Ru2Cr2O11 [P-1]
functional: r2SCAN+U+rVV10
heat of formation: -1.25 eV/atom

Pd5CoSi3 (102) surface [Amm2]
functional: r2SCAN
surface formation energy: 1.49 J/m^2

Cu2Be2O5 [P1]
functional: r2SCAN
ρ: 4.30 g cm⁻³
energy relative to the most stable decomposition products: 43 meV/atom
cohesive energy (E_coh): 4.92 eV/atom
total DOS at the Fermi energy: 0.09 per eV per atom

SnHgAs2 [I-42d]
functional: r2SCAN+rVV10
theoretical E_gap: 0.00 eV

Co2MnO5(OH) [Pmn21]
functional: r2SCAN+rVV10
magnetic moment: 0.20 μB per atom

CoLi5O4 [P2/c]
functional: r2SCAN
elastic shear modulus: 85 GPa
Young's modulus (Y): 204 GPa

Rh3BiS6 [Pc]
functional: r2SCAN+rVV10
theoretical E_gap: 0.48 eV

Cu2PSe4F [P2_12_12]
functional: r2SCAN+rVV10
heat of formation: -0.53 eV/atom

LiAgAl2S4 [I-4]
functional: r2SCANh
magnetic moment: 0.00 μB per atom

2H epsilon-gallium(II) selenide
functional: r2SCAN
high-frequency dielectric constant ε_∞ (r2SCAN): 6.86
measured: electronic permittivity = 7.1 (ε, single crystal, in the basal plane, 298 K, 0.8-1.1 um, reflectance)

IrNiMnScY [P2_1/c]
functional: r2SCAN
heat of formation: -0.60 eV/atom

SrSiF6 (strontium fluorosilicate) [R-3]
functional: r2SCAN
ρ: 3.48 g cm⁻³
energy relative to the most stable decomposition products: 31 meV/atom
cohesive energy (E_coh): 5.22 eV/atom

NiTiP [Pnma]
functional: r2SCAN
elastic shear modulus: 106 GPa
Young's modulus (Y): 271 GPa

ThFe4Ni8 [I4/mmm]
functional: r2SCAN
μ_0M (r2SCAN): 1.08 T
anisotropy field μ0H_A (self-consistent r2SCAN): 1.8 T
upper bound on (BH)_max from self-consistent r2SCAN: 233 kJ/m³
magnetic hardness parameter κ (self-consistent r2SCAN): 0.91

Hf3GaN5 [Pm]
functional: r2SCAN
volume per atom: 12.8 Å³ per atom

B24C3O2 [Cm]
functional: diffusion Monte Carlo on cohesion (with LDA's fixed nodes, against r2SCAN+rVV10)
cohesive energy correction ΔE_coh from diffusion quantum Monte Carlo: -0.25 eV/atom